LAK on r2SCAN geometries gives a Ga atom (bonded to 5 O at 1.88 to 2.05 Å) in amorphous In-Ga-O with In:Ga = 2:1 (quenched sample no. 7, free of defects) (remark: such values missed their lab check; a learned potential made the glass) a C_Q(⁷¹Ga) of -13.6 MHz. DD-PBE0 on HSE06 geometries gives Al_Hf–Liᵢ in monoclinic HfO₂ (space group P2₁/c) (charge +1, spin 1/2, about C1 symmetry, nucleus: Hf with 7 O at 2.06 to 2.21 Å, 3.19 Å from the atom with the most spin) a local spin population from Voronoi analysis of -0.005 electrons. PBEsol on HSE06 geometries gives C_O–Cl_O in monoclinic ZrO₂ (space group P2₁/c) (charge 0, spin 1/2, on the O site with 4 Zr at a mean 2.21 Å and the O site with 3 Zr at a mean 2.09 Å, about C1 symmetry, nucleus: Zr with 6 O at 2.09 to 2.23 Å, 1 C at 2.27 Å and 1 Cl at 3.24 Å, 2.27 Å from the atom with the most spin) (remark: this charge is never the stable one; the isotropic part is numerically unsure by about 3 MHz; the isotropic part lacks core polarization) a ⁹¹Zr isotropic hyperfine coupling constant of 5.46 MHz. ωB97M-V/C-PCM//B3LYP-D4 gives the aqueous cleavage of the Si-O bond of Si(OH)3-OB(OH)3⁻ (a cluster model of borosilicate glass) by H3PO4 with H3O⁺ (associative mechanism, 3 additional explicit waters, preformed etchant complex at 1 mol/L) (remark: this method missed its lab check) a complexation free energy at 25 °C (reactant complex minus separated reactants) of -58.9 kJ mol⁻¹, a free energy of the Si–O bond-forming transition state TS1 relative to the isolated reactants at 25 °C of -2.0 kJ mol⁻¹, a relative Gibbs energy of intermediate 1 (adduct, 25 °C, separated reactants = 0) of -8.9 kJ mol⁻¹, a G(TS2) − G(separated reactants) for H transfer at 25 °C of -2.5 kJ mol⁻¹, a second-intermediate free energy referenced to the free reactants (adduct, 25 °C) of -9.1 kJ mol⁻¹ and a Gibbs free energy of TS3 (Si-O bond cleavage) relative to the separated reactants at 25 °C of -7.5 kJ mol⁻¹. r2SCAN+rVV10 gives one Sc atom on free-standing monolayer 1H-WS2 with a vacancy of one W and three of its S neighbours (cut from the upper face) (at the transition state for passing through) an out-of-plane position relative to the sheet center plane of -0.66 angstrom, a Sc Bader charge of 1.62 e, a Hirshfeld-partitioned spin magnetization on Sc of 0.02 Bohr magnetons, a total magnetic moment of 1 Bohr magnetons, a d_min(Sc–S) of 2.38 angstrom and a d_min(Sc–W) of 3.04 angstrom. LAK on r2SCAN geometries predicts that an O atom (bonded to 4 In; 2.56 Å from the defect) at interstitial H (charge -1; as H on metal; nearest metals In at 2.0 Å, In at 2.1 Å, In at 2.4 Å, In at 2.8 Å and In at 3.3 Å) in amorphous In2O3 (remark: such values missed their lab check; a learned potential made the glass; usually not the lowest form at this charge) has an electric quadrupole coupling constant C_Q of the O-17 nucleus of 2.07 MHz. r2SCAN+rVV10 gives a single Si adatom on Pt(100) (remark: not checked against measurements) an adsorption energy relative to the free atom (negative = bound) of -7.761 eV. harmonic transition-state theory on r2SCAN+rVV10//rev-vdW-DF2 gives the reaction MoH2(EtCp)2* → MoH2(cyclo[C(CHCH3)CHCHCHCH])(EtCp)* + H* on Mo(110) precovered with 9.1 H per nm² (1.75 nm² cell) (remark: the same calculation in rev-vdW-DF2 missed its lab check on clean surfaces' barriers; an adsorbate's ring lies on the surface, and has nearly left its metal; may be too fast, as any rise to the separated fragments isn't counted) a log10(kf/s⁻¹) at 200 °C of 7.0, a log10(kf/s⁻¹) at 300 °C of 7.9 and a log10(kf/s⁻¹) at 400 °C of 8.6.